DFT results

[DSH] Al2SSe2 (#9): calculated band gap = 4.35 eV
[HSE06] AlRuAs (#129): calculated band gap = 0.00 eV
[rev-vdW-DF2] SrGeF6 (#225), -1.2% biaxial strain in the (111) plane: calculated band gap = 5.84 eV
[TASK] TiMoGe (#25): calculated band gap = 0.00 eV
[LDA (VWN)] ZrAg5O3 (#157): calculated band gap = 0.00 eV
[r²SCAN] BaTaN2 (#166): calculated band gap = 0.00 eV
[r²SCAN] InGaAs2O8 (P-1), on the lattice of InGaSb2O8: calculated band gap = 0.28 eV
[HSE06] AlBN2 (P3m1), at 10 GPa: calculated band gap = 5.56 eV